DFT results

At the PET-OMAD-S (machine-learned potential) level, Pd5AuIn6 in No. 10 (remark: doubtful) shows a lowest optical phonon at the zone centre (negative if imaginary) of 25.28 cm⁻¹. At the PBEsol level, BaMg5Pt2 in Immm shows a lowest optical phonon at the zone centre (negative if imaginary) of 67.11 cm⁻¹. According to PET-OMat-S (machine-learned potential), AuCu3Sn2Bi2 in No. 156 has a lowest optical phonon at the zone centre (negative if imaginary) of 44.99 cm⁻¹. At the PBEsol level, NaAgC2 in No. 123 shows a lowest optical phonon at the zone centre (negative if imaginary) of 92.13 cm⁻¹, a mean electronic relative permittivity of 4.227 and a long-wavelength refractive index (mean over directions) of 2.056. According to MACE-MPA-0 (machine-learned potential), Y3RuNi2 in P4/mmm has a lowest optical phonon at the zone centre (negative if imaginary) of 56.22 cm⁻¹. At the PBEsol level, RbKSc2As2O in No. 107 shows a lowest optical phonon at the zone centre (negative if imaginary) of 80.48 cm⁻¹. At the Stillinger-Weber (force field) level, ordered Cd0.2Zn0.8Se0.8Te0.2 in No. 44 shows a lowest optical phonon at the zone centre (negative if imaginary) of 50.07 cm⁻¹. At the vdW-DF2 level, In2TeSe in P63mc shows a lowest optical phonon at the zone centre (negative if imaginary) of 12.43 cm⁻¹. At the PET-OMAD-S+D3(BJ) (machine-learned potential) level, SbAsTe3 in No. 62 shows a lowest optical phonon at the zone centre (negative if imaginary) of 24.15 cm⁻¹. At the EAM (force field) level, Mo3Ag in No. 65 shows a lowest optical phonon at the zone centre (negative if imaginary) of 58.96 cm⁻¹. According to PBEsol, Pd2AuSn4 in No. 166 has a lowest optical phonon at the zone centre (negative if imaginary) of 48.91 cm⁻¹. According to EAM (force field), TiMo2Al in No. 216 has a lowest optical phonon at the zone centre (negative if imaginary) of 170.5 cm⁻¹.